When an ultrathin sheet of Sb2SeTe2 is calculated with DFT-PBEsol (remark: doubtful), the ionization energy is 5.5 eV.
When the (11-20) surface of Cd3ZnSe2Te2 (P3m1) (4.4 Å film) is calculated with DFT-PBE, the ionization energy is 5.7 eV.
When a (010) slab of monoclinic Al4P2AsSb (Cm) (4.1 Å thick layer) is calculated with DFT-PBE, the ionization energy is 5.7 eV.
We ran DFT-PBE on a neutral Se antisite on the W site (next to 4 S and 2 Se) in a sheet of W2MoS4Se2 (27 atoms per supercell) (remark: doubtful) and found that its ionization energy is 5.3 eV.